First-principles data

crystal & symmetry & system & method & result \\
\hline
TaW6 & I4/mmm & +0.75% biaxial strain in the (001) plane & PET-MAD-S 1.6 (machine-learned potential) & energy difference ΔE with respect to the unstrained lattice 2.239 meV per atom; mean biaxial stress (tension positive) 2.918 GPa \\
zircon-type scandium phosphate & - & -0.75% axial strain in the [110] direction & PET-OMat-S (machine-learned potential) & energy difference ΔE with respect to the unstrained lattice 0.200 meV per atom; uniaxial stress σ (positive in tension) -0.800 GPa \\